[PBEsol] ordered GeS0.4Te0.6 (010) surface (space group Cm, #8), thickness t = 8.0 Å: surface energy = 0.32 J/m2
[MEAM (force field)] Co (space group Fm-3m), (111) surface, 8.0 Å film: surface energy = 1.92 J/m2; vs observed: Co (Fm-3m): mean surface energy 1.95 J/m² (solid-vapour, near melting point)
[PET-OMat-S (machine-learned potential)] Sc2Ni2SnTe (11-20) surface (space group R3m, #160), thickness t = 4.3 Å: surface energy = 1.17 J/m2
[PBE] Na2SeO (110) surface (space group P4/mmm, #123), thickness t = 8.2 Å: surface energy = 0.40 J/m2
[PBE] Fe2O3 (0001) surface (space group R-3c, #167), thickness t = 8.9 Å: surface energy = 1.06 J/m2; vs observed: Fe2O3 (R-3c): mean surface energy 1.357 J/m²
[LDA] LiAlO2 (space group P41212), (001) surface, 11.0 Å film (remark: doubtful: it includes the strain energy of another functional's geometry): surface energy = 1.85 J/m2
[LDA] Al3NPAs (11-20) surface (space group P3m1, #156), thickness t = 3.7 Å (remark: doubtful: it includes the strain energy of another functional's geometry): surface energy = 0.44 J/m2
[non-SCC DFTB (tight binding)] quartz (SiO2) (space group P3221, #154), (0001) surface, thickness t = 5.5 Å: surface energy = 1.60 J/m2; vs observed: SiO2 (quartz, P3121): mean surface energy 0.78 J/m² (powder)